Computed values

NiIrCaP2 (100) surface (I-4m2, No. 119), 9.9 Å thick by r2SCAN+rVV10 => DOS within ~0.2 eV of EF 0.474 states/eV per atom
Zn5S2Se3 (Cm, No. 8), gallium at the zinc position (site 3 of 3), site fraction 1/15 by optB86b-vdW (remark: doubtful: the moment doesn't fit the electron count, so bands are partly filled on this k-mesh) => total spin moment per cell 0.554 μB, maximum spin magnetic moment on a single atom 0.147 μB
Sn2InLa6 (P-62m, No. 189) by PET-OMat-S (machine-learned potential) => volume per atom 34 Å³ per atom
Zn3HgBeTe5 (Imm2, No. 44) by DFT (PBEsol) => hole effective mass mh* harmonically averaged over directions 0.183 m_e, Hill shear modulus 23.35 GPa, Hill Young's modulus EH 60.67 GPa, Poisson's ratio νH in the Hill approximation 0.299, polycrystalline longitudinal sound velocity 3.627 km s⁻¹
Mg2Ge3O8 (P63mc, No. 186) by DFT (PBEsol) => bulk modulus 152 GPa
Zn2HgTe3 (Cm, No. 8), neutral zinc vacancy, 30-atom cell, μi = μi(pure element) by DFT (PBEsol) (remark: doubtful) => energy of formation 1.9 eV
ruthenium monoboride (10-10) surface (P63/mmc, No. 194), 9.8 Å thick by HSE06 hybrid DFT => work function φ 5.1 eV
CaScZnGa (F-43m), (110) surface, 9.7 Å film by PET-OMat-S (machine-learned potential) => E_surf 0.7 J/m2
MnNi2 (I41/amd) by MEAM (force field) => elastic stiffness coefficient c44 85.93 GPa, Poisson's ratio νH in the Hill approximation 0.328, polycrystalline longitudinal sound velocity 5.557 km s⁻¹, polycrystalline transverse sound velocity 2.809 km s⁻¹, ΘD (elastic) 416.3 K
AlFe4W (F-43m, No. 216), neutral antisite aluminum on the iron sublattice, simulation box of 24 atoms by MGGAC => DOS within ~0.4 eV of EF 0.592 states/eV per atom, spin polarization ratio near the Fermi energy 9.76 %, total spin moment per cell 30.5 μB, maximum spin magnetic moment on a single atom 2.480 μB
SnLi2GeS4 (Cm, No. 8), silicon at the germanium position, site fraction 1/4 by r2SCAN meta-GGA => calculated widest band gap in the vicinity of the Fermi level 2.282 eV, calculated E_LUMO − E_HOMO 2.282 eV
CrV11 (010) surface (Cmmm, No. 65), 12.5 Å thick by r2SCAN+rVV10 => E_surf 3.0 J/m2
ZrSc5P6 (010) surface (C2/m, No. 12), 11.1 Å thick by HSE06 hybrid DFT (remark: doubtful: it includes the strain energy of another functional's geometry) => E_surf 1.6 J/m2
LiNd2O3H (Immm), (010) surface, 3.6 Å film by PBEsol+SOC => calculated energy gap 0.0 eV
MgPt2Al (I4/mmm), (100) surface, 6.1 Å film by vdW-DF-cx => work function φ 4.2 eV
AgBS2 (P21, No. 4) by DFT (PBEsol) => calculated energy gap 1.2 eV
2H-niobium diselenide, platinum at the niobium position, site fraction 1/8 by rVV10 => energy of substitution 1.7 eV
Mg2Y3Sc (P4/mmm), neutral Sc-on-Mg antisite, 54-atom cell by r2SCAN meta-GGA => DOS within ~0.4 eV of EF 1.257 states/eV per atom
Zr3GaC (Cmcm) by r2SCAN+D3(BJ)-ATM => DOS within ~0.4 eV of EF 0.615 states/eV per atom
Sc10C2NCl15 (P1, No. 1) by r2SCAN meta-GGA => DOS within ~0.4 eV of EF 0.361 states/eV per atom
MgCo2O3 (Immm) by PBEsol+DMFT (remark: not the ground state) => calculated energy gap 3.8 eV
SnGe2Si2 (P-1, No. 2), lead at the tin position, site fraction 1/6 by r2SCAN meta-GGA => energy of substitution 0.6 eV
TiZr2S3Se3, tantalum at the zirconium position (next to 3 S and 3 Se) in a sheet, site fraction 1/6 by r2SCAN meta-GGA => total spin moment per cell 1 μB, maximum spin magnetic moment on a single atom 0.220 μB
pašavaite (Pb2Pd3Te2), neutral palladium vacancy (10-fold site), simulation box of 28 atoms by HSE06 hybrid DFT => DOS within ~0.4 eV of EF 0.248 states/eV per atom